Formula  Space group  Functional  Result
Mn2NiZnN  P4/mmm  r2SCAN with spin–orbit coupling  MAE density 1.23 MJ/m³; magnetocrystalline energy 0.22 meV per magnetic atom
orthorhombic LaCrAl$_4$  Pmma, No. 51  r2SCAN with spin–orbit coupling  MAE density 0.091 MJ/m³; magnetocrystalline energy 0.066 meV per magnetic atom; anisotropy field 0.84 T; dimensionless magnetic hardness (κ) 1.25; theoretical (BH)_max 15 kJ/m³; μ₀M_spin 0.27 T